DFT results

Compound, Case, Method, Remark, Result
gaseous Te2⁺, cation of: ditellurium, ωB97M-V//ωB97X-D3(BJ), -, spin multiplicity of the ground state 2
gaseous Mo(CO)5(PF3), -, ωB97M-V//PBE0-D3(BJ), -, ground-state spin multiplicity 1
gaseous CoH(PF3)4, -, ωB97M-V//PBE0-D3(BJ), -, ground-state spin multiplicity 1
gaseous AlI, -, ωB97M-V//PBE0-D3(BJ), -, ground-state spin multiplicity 1
gaseous Ge(acac)2, acac: acetylacetonato, ωB97M-V//PBE0-D3(BJ), -, ground-state spin multiplicity 1
gaseous Pd(nacnac)2, "nacnac: N,N'-dimethyl-2,4-pentanediiminato", ωB97M-V//PBE0-D3(BJ), -, ground-state spin multiplicity 1
gaseous Co(OC6H5)(CO)2, -, ωB97M-V//ωB97X-D3(BJ), a ground state's spin is unsure, ground-state spin multiplicity 3
gaseous IrCp(C2H4)⁺, cation of: (cyclopentadienyl)(ethylene)iridium, ωB97M-V//ωB97X-D3(BJ), -, spin multiplicity of the ground state 2
gaseous Si(NMe2)2(OEt)⁺, cation of: bis(dimethylamido)(ethoxo)silicon, ωB97M-V//ωB97X-D3(BJ), -, spin multiplicity of the ground state 1
gaseous NiHBr⁻, anion of: bromohydridonickel, ωB97M-V//ωB97X-D3(BJ), -, spin multiplicity of the ground state 2
gaseous Ru(O)H2⁻, anion of: dihydridooxoruthenium, ωB97M-V//ωB97X-D3(BJ), -, spin multiplicity of the ground state 2
gaseous ScMe2⁻, anion of: dimethylscandium, ωB97M-V//ωB97X-D3(BJ), -, spin multiplicity of the ground state 1
gaseous Mo(acac)⁺, cation of: (acetylacetonato)molybdenum, ωB97M-V//ωB97X-D3(BJ), -, spin multiplicity of the ground state 5
gaseous Ru(allyl)Br(CO)⁻, anion of: (allyl)bromo(carbonyl)ruthenium, ωB97M-V//ωB97X-D3(BJ), -, spin multiplicity of the ground state 2
gaseous CoOCl⁻, anion of: chlorooxocobalt, ωB97M-V//ωB97X-D3(BJ), -, spin multiplicity of the ground state 4
gaseous Rh(OMe)⁺, "rearranged, cation of: methoxorhodium", ωB97M-V//ωB97X-D3(BJ), -, spin multiplicity of the ground state 2